First-principles data

Task: estimate the PBEsol result for the (11-20) facet of MoNaO2 (R-3m, no. 166) (4.2 Å thin film).
Answer: γ_surf 1.38 J/m^2